PBE+D3(BJ) predicts that a sheet of HfSSe (P21/m) (2 layers) has an electron affinity of 5.08 eV.
PBEsol+D3(BJ) gives a 2D form of Sb2Te3 (R-3m) (3-layer) an electron affinity of 4.40 eV.
HSE06@PBE gives the (010) facet of InGaAlP3 (Cm) (7.9 Å thin film) an electron affinity of 3.84 eV.
GGA-PBE gives the (11-20) surface of CdAl2HfO6 (P-3m1) (5.1 Å film) an electron affinity of 3.27 eV.